First-principles data

Within r2SCAN, YV₂Fe₅Co₅ (space group Imm2, orthorhombic) is found to have a saturation magnetisation μ_0M_s of 1.18 T and a degree of spin polarisation at the Fermi energy of -34 %.
Within r2SCAN+rVV10, CsNa₂I₃ (space group Immm, orthorhombic) is found to have a Na quadrupolar coupling constant C_Q (absolute value) of 0.887 MHz and a highest ν_NQR(Na) of 0.474 MHz.
CrV₅O₁₂ (space group C2, monoclinic) was studied in r2SCAN+U, where its principal component of the electric field gradient at the chromium site equals -4.55 ×10²¹ V/m², its Cr quadrupolar asymmetry parameter η_Q equals 0.27, its Cr quadrupolar coupling constant C_Q (absolute value) equals 16.5 MHz and its highest ν_NQR(Cr) equals 8.35 MHz.
Within r2SCAN, Li₂InSn (space group Pmmn, orthorhombic) is found to have a CIELAB lightness L* of 87, an a* of -1, a colour coordinate b* of 1 and a CIELAB chroma C* of 2.